alpha-Si₃N₄, Zn interstitial (Znᵢ) | HSE06 (remark: a lower state may be missing; the host's gap may be too narrow; this method missed its lab check) | ε(2+/+) − E_v 2.74 eV | E_c − ε(2+/+) 3.39 eV | ε(+/0) − E_v 3.44 eV | E_c − ε(+/0) 2.69 eV
amorphous SiO2 with 4.1 OH per nm², methoxo(methyl)bis(methylcyclopentadienyl)hafnium adsorbed on a full inhibitor layer of bis(dimethylamino)dimethylsilane (bound by SiMe2(NMe2)2 + H* → SiC4H12N* + C2H7N; 2.1 per nm²), 1.45 nm² cell | transition-state theory on ωB97M-V//r²SCAN+rVV10 (remark: not checked against measurements; one patch of a glass that a learned potential made; the slab has a lower form; with estimated vibrations) | Arrhenius activation energy of molecular desorption at 250 °C 0.94 eV | log10 of the rate coefficient for molecular desorption in s⁻¹ at 150 °C 7.5 | log10 of the rate coefficient for molecular desorption in s⁻¹ at 250 °C 9.7 | log10 of the rate coefficient for molecular desorption in s⁻¹ at 350 °C 11.1
the reaction CCHCH2CC* → CCH2CHC* + C* on Ir(111) | r²SCAN+rVV10//rev-vdW-DF2 (remark: the same calculation in rev-vdW-DF2 missed its lab check) | activation energy from the adsorbed reactant 1.31 eV
amorphous TiO₂ with 4.1 OH/nm², reaction butanal → C4H7O* + H* (as an enolate), 1.46 nm² cell | r²SCAN+rVV10 (remark: this method missed its lab check on barriers; one patch of a glass that a learned potential made) | surface reaction barrier starting from the adsorbed state 1.06 eV | TS energy relative to separated reactants -0.17 eV